*CH3N → *CH3 + *N over Ru(0001) by optB88-vdW//rev-vdW-DF2 (remark: not checked against measurements) -> reaction energy with each species adsorbed separately -0.13 eV
bare Mo(110), reaction MoO2Cl2 → MoOCl2* + O* at a full inhibitor layer of pivalic acid (bound by tBuCOOH → C5H9O* + O* + ½ H2; 2.6 per nm²), 1.54 nm² cell by r2SCAN+rVV10 (remark: not checked against measurements; the inhibitors move aside, over an unknown barrier) -> reaction energy before product desorption, relative to the separated reactants -2.70 eV
amorphous SiO2 surface with an OH density of 4.1 nm⁻², reaction C2H3O2* + H2O → AcOH + OH* at a full inhibitor layer of acetic acid (bound by AcOH + OH* → C2H3O2* + H2O; 3.4 per nm²), 1.45 nm² cell by rev-vdW-DF2//r2SCAN+rVV10 (remark: r2SCAN+rVV10 missed its lab check on layers' densities and losses; one patch of a glass that a learned potential made; the slab has a lower form) -> reaction energy before product desorption, relative to the separated reactants -0.47 eV, reaction energy including product desorption, relative to the separated reactants 0.10 eV, desorption energy of the gaseous by-product 0.57 eV
silicon-rich hydrogenated amorphous silicon nitride (SiN:H) with 13% H (modelled as Si52N56H16), reaction Si-Si + H2O → Si-OH + H-Si of one molecule with one Si-Si bond, mean over 3 typical bonds by r2SCAN on r2SCAN+rVV10 geometries (remark: the same calculation in r2SCAN+rVV10 missed its lab check on reaction energies; the glass is a bond-switching model; many such bonds gave no path; at some sites the attacked bond doesn't fully break) -> ΔrE relative to the infinitely separated molecule and glass, negative if exoergic 0.18 eV